Simulation summary

An O atom (bonded to 1 Ga and 2 Zn; to 1 In, 1 Ga and 2 Zn without the defect; 2.40 Å from the defect) at an O vacancy (charge +2; the missing O was bonded to 2 Ga and 1 Zn; nearest metals Ga at 2.2 Å, Zn at 2.3 Å, Ga at 2.6 Å, Zn at 3.0 Å and Ga at 3.3 Å) in InGaZnO4 in a low-density amorphous state at 5.24 g/cm³ was studied in LAK on r²SCAN geometries (remark: such values missed their lab check; a learned potential made the glass; the structure isn't a minimum in HSE06; includes a lasting rearrangement of the glass), where its ¹⁷O quadrupole coupling constant (C_Q) equals 5.18 MHz.